Calculated properties

DD-RSH-CAM gives interstitial Pd in zinc-blende CdTe (F-43m) a nearest-neighbour distance dNN of Pd (neighbour: Te), charge +1 of 2.69 Å and a nearest-neighbour distance dNN of Pd (neighbour: Te), charge 0 of 2.74 Å.